Crystal & Symmetry & Functional & Incompressibility [GPa] \\
\hline
Li5O6Os & No. 12 & r2SCAN & 94 \\
GaHfIr & No. 189 & r2SCAN & 188 \\
CrO6SnSr2 & No. 123 & r2SCAN+U & 175 \\
LaInBi2 & P4/mmm & r2SCAN+rVV10 & 55 \\
La6P2RhS3 & No. 12 & r2SCAN+rVV10 & 80 \\
C10H10N2O2S & No. 9 & r2SCAN+rVV10 & 12 \\
CaGeSe2 & No. 31 & r2SCAN+rVV10 & 50 \\
Br2Cd & No. 186 & r2SCAN+rVV10 & 21 \\